First-principles data

InGaZnO4 in P2/m, F on O's site, with its cations ordered, in its lowest form at each charge by HSE06 hybrid DFT (remark: not checked against measurements) → variation in defect formation energy with Fermi level at the top of the valence band, charge state +1, isotropic volume change of -1.5% 69 meV, variation in defect formation energy with Fermi level at the top of the valence band, charge state +1, isotropic volume change of +1.5% -72 meV, change in defect formation energy at -2% biaxial strain in the (001) plane for charge state +1, with the Fermi level at the VBM -104 meV, change in defect formation energy at +2% biaxial strain in the (001) plane for charge state +1, with the Fermi level at the VBM 87 meV, formation energy change ΔE_form at the VBM for defect charge +1 (uniaxial stress ∥ [100], -1% strain) -8 meV, formation energy change ΔE_form at the VBM for defect charge +1 (uniaxial stress ∥ [100], +1% strain) 7 meV
non-crystalline Si3N4 with 4.3 surface NH2 and 4.3 surface NH per square nanometer, tris(dimethylamino)(methyl)silane adsorbed, surface cell area 1.16 nm² by HSE06-D3(BJ)//r2SCAN+rVV10 (remark: not checked against measurements; one patch of a glass that a learned potential made; the slab has a lower form) → molecular E_ads, negative for exothermic adsorption -0.88 eV
monoclinic HfO2, F(i)–S(O) center, defect charge +1, O site with CN = 3, host d(O–Hf) = 2.04–2.14 Å by r2SCAN meta-GGA → QTAIM charge of a single Hf atom 2.0 Å away from the defect centre 2.55 e, QTAIM charge of a single Hf atom 2.2 Å away from the defect centre 2.66 e, QTAIM charge of a single O atom 2.4 Å away from the defect centre -1.26 e, q_Bader(O) for one atom 2.6 Å from the defect center (lower of 2 distinct values at this distance) -1.30 e, partial charge q from Bader analysis of one O atom 2.6 Å away from the defect center, the higher in signed value of 2 types there -1.21 e, QTAIM charge of a single Hf atom 2.6 Å away from the defect centre 2.65 e
Ru(0001) (clean surface), reaction HfCp(NMe2)3 → Hf(C5H5)(NMe2)2* + NMe2* (HfCp(NMe2)3 = (cyclopentadienyl)tris(dimethylamido)hafnium) at a full inhibitor layer of HCOOH (bound by HCOOH → CHO2* + ½ H2; 7.6 per nm²), less one molecule per cell,, 10 Pa gas pressure, 1.57 nm² cell by transition-state theory on rev-vdW-DF2//r2SCAN+rVV10 (remark: not checked against measurements; an unconfirmed saddle; the inhibitors move aside, over an unknown barrier; with estimated vibrations) → common logarithm of the net per-site reaction rate in s⁻¹ at 150 °C, competition from other reactions ignored -21.1, common logarithm of the net per-site reaction rate in s⁻¹ at 250 °C, competition from other reactions ignored -18.4, common logarithm of the net per-site reaction rate in s⁻¹ at 350 °C, competition from other reactions ignored -16.5
MoSi2(10-11) surface reaction SiH2N(CH3)2* → SiHN(CH3)2* + H* (hexagonal crystal structure, Si-terminated slab) by optB88-vdW//rev-vdW-DF2 (remark: not checked against measurements; the surface itself rearranges) → energy of reaction with all species adsorbed separately -0.51 eV
single Ru adatom on the Ta(110) surface whose outermost layer is one-quarter Cr by r2SCAN+rVV10 (remark: not checked against measurements; the program warned about an electronic state; the added element's arrangement is assumed) → adatom migration barrier for hopping in the most favorable direction 0.997 eV, surface exchange barrier 1.196 eV
IrAl in Pm-3m, Pd on Al's site at the antiphase boundary on (110), with a shift of 1/2[1-11], after sliding sideways from the ideal structure by PBEsol on r2SCAN geometries (remark: not checked against measurements; the reference site may not be converged) → ΔE_seg (site adjacent to the fault plane, nearest position, negative = segregation favored) 0.193 eV
F-doped amorphous Ga-Zn-O (one F_O, Ga:Zn = 5:1), relative to half a molecule each of F2 and O2, electron chemical potential at the CBM, O site with original nearest neighbours Ga at 1.80, 1.83 Å and Zn at 2.03 Å by HSE06 hybrid DFT (remark: a learned potential made the glass; not checked against measurements; one site in one model; the ion has left its site, so it's more like an interstitial near a neutral vacancy) → E_f (q = -1) -0.09 eV
polar orthorhombic (Pca21) HfO2 with Cr on 6.25% of the cation sites and compensating vacancies on 1.56% of the O sites, stress-free, one quasi-random Hf30Cr2O63 cell by r2SCAN+rVV10 → mean qB(Cr) 1.87 e, mean qB(Hf) 2.73 e, mean qB(O) -1.36 e
ZnF2(110), reaction Zn(C2H5)* + F* + C2H6(g) → Zn(C2H5)2* + HF(g) at a top Zn atom (originally bonded to 5 F), 1.65 nm² cell by HSE06-D3(BJ)//r2SCAN+rVV10 (remark: not checked against measurements; a state may be metastable) → ligand uptake energy (negative = exothermic) 2.76 eV
H2O adsorbed on GaAs(110), with one OH on each top Ga and one H on each top As, coverage 0.74 per nm², intact by ωB97M-V//r2SCAN+rVV10 (remark: not checked against measurements; the surface is metastable, as it has a lower form; at best metastable, as a reacted form is lower in r2SCAN+rVV10) → adsorption energy, defined as E(adsorbate/surface) − E(surface) − E(free adsorbate) -0.64 eV
oxidation of the Ge-Si bond in the SiGe cluster model Ge(GeH3)2(OH)-SiH3 by aqueous peracetic acid, 3 additional explicit water molecules, 1 M etchant, stepwise oxidation by ωB97M-V/C-PCM//B3LYP-D4 (remark: this method missed its lab check) → free energy of the pre-reaction complex with respect to the isolated reactants at 25 °C 24.8 kJ mol⁻¹, Gibbs energy of the uncleaved intermediate referenced to infinitely separated reactants at 25 °C 57.0 kJ mol⁻¹, Gibbs energy of the second transition state relative to the separated reactants (Ge-O forms, Ge-Si breaks and O-O breaks, 25 °C) 72.4 kJ/mol, relative Gibbs energy of the post-reaction complex (25 °C, separated reactants as zero) -423.1 kJ mol⁻¹
gas-phase ion-pair formation e⁻ + In(EtCp)Me2 → In(EtCp)Me⁺ + CH3⁻ + e⁻ by B2GP-PLYP-D3(BJ)//ωB97X-D3(BJ) (remark: not checked against measurements) → thermodynamic threshold energy at 0 K 8.19 eV
gaseous RuH2Cl, name: chlorodihydridoruthenium by PBE0-D3(BJ)//ωB97X-D3(BJ) (remark: not checked against measurements; a species has a lower, rearranged form) → VIE 8.70 eV, EA_v 1.35 eV, adiabatic electron affinity Eea 2.28 eV
the seventh transition state in the aqueous cleavage of the Si-N bond of Si(NH2)2F-NHSiH3 (a cluster model of silicon nitride) by acid hydrolysis with H3O⁺, 6 further explicit waters, etchant at 1 mol/L, associative path; at this point: Si-N breaks by ωB97M-V/SMD//B3LYP-D4 → Wiberg index of the scissile Si–N bond to the leaving group 0.07, central Si atomic charge (IAO) 1.89 e, IAO charge on the leaving N -1.01 e
molybdenum film growth reaction MoCl4(g) + 2 CH3CH(CH3)OH(g) → Mo(s) + 2 CH3C(CH3)O(g) + 4 HCl(g) by rev-vdW-DF2 (remark: this method missed its lab check, putting depositions too far uphill) → E_elec(products) − E_elec(reactants) 1.93 eV, Gibbs free energy change at 200 °C for gaseous reactants and products each at 1 bar -0.52 eV, Gibbs free energy change at 300 °C for gaseous reactants and products each at 1 bar -0.94 eV, Gibbs free energy change at 400 °C for gaseous reactants and products each at 1 bar -1.35 eV
reaction Ti(N(CH3)2)3(NH2)(Cp)* → Ti(N(CH3)2)2(NH2)(Cp)* + N(CH3)2* on N/Ti-terminated TiN(100) by rev-vdW-DF2 → breaking Ti-N bond distance at the TS 2.72 Å, abs(ν_imag) at the TS, rigid slab 110 cm⁻¹, net adsorbate charge at the transition state from Bader analysis -0.70 e, ZPVE correction to the forward barrier height -0.12 eV
MoP in P-6m2, isolated 4.93 nm thick (0001) slab, 31-atomic-layer slab, Mo termination on both surfaces, 300 K, current ∥ [1-100] by PBEsol + non-self-consistent spin-orbit coupling on rescaled r2SCAN geometries (remark: not checked against measurements) → Sharvin conductance per width GSh/W at a Fermi-level offset of -0.2 eV 38.2 G₀/nm, Sharvin conductance per width GSh/W at a Fermi-level offset of -0.1 eV 38.6 G₀/nm, Sharvin conductance per width GSh/W at a Fermi-level offset of +0.1 eV 36.5 G₀/nm, Sharvin conductance per width GSh/W at a Fermi-level offset of +0.2 eV 35.6 G₀/nm
Si:Hf0.5Zr0.5O2, monoclinic P21/c, with Si on 3.12% of cation sites and uncompensated V_O on 1.56% of O sites, stress-free, Zr16Hf15SiO63 SQS supercell, one configuration by r2SCAN+rVV10 → effective coordination number (ECN) of O 3.3, mean bond distance of O to its bonded neighbours 2.109 Å
bare Al(111) slab, C atom (bonded to 3 H and O) of intact adsorbed MeOH, 0.91 nm⁻² coverage by r2SCAN+rVV10 → C-H bond distance 1.09 Å, C-O bond distance 1.45 Å, height above the topmost non-hydrogen atom of the adsorbate-free surface 3.2 Å
the gas-phase dissociative electron attachment e⁻ + BaMe2 → BaMe⁻ + CH3 by B2GP-PLYP-D3(BJ)//ωB97X-D3(BJ) (remark: not checked against measurements) → thermodynamic threshold energy at 0 K 1.17 eV
amorphous organosilica (SiCOH) with a quarter of its siloxane linkages replaced by Si-CH2-Si (represented by Si32C16O48H32), one Cl2 molecule, lowest-energy site in one cell, centered 3.21 Å from the nearest atom of the pristine glass, shortest contact Cl–O 2.70 Å by rev-vdW-DF2 on r2SCAN+rVV10 geometries (remark: not checked against measurements; the glass is a bond-switching model; for the intact gas, which may also react with the glass) → solution energy (relative to the free gas, negative if bound) -0.59 eV
the aqueous equilibrium [In(C4H5O6)(H2O)5]²⁺ ⇌ [In(C4H4O6)(H2O)4]⁺ + H2O + H⁺, ligand, in any protonation state: L-tartrate by PBE0-D3(BJ)/SMD//B3LYP-D4 with no outer waters and a literature proton hydration energy (remark: the same calculation in ωB97M-V/SMD missed its lab check; the method's mean absolute error on like measurements is 4.1 log units) → pK_a at 25 °C -1.1
a-In–Ga–Zn–O with cation ratio In:Ga:Zn = 2:1:1, O atom (bonded to 2 In and 2 Zn at 1.93 to 2.33 Å), quenched structure 1, no defects by HSE06 on r2SCAN geometries (remark: such values missed their lab check; a learned potential made the glass; the sign means little, as η is near 1) → ¹⁷O QCC (C_Q) 2.37 MHz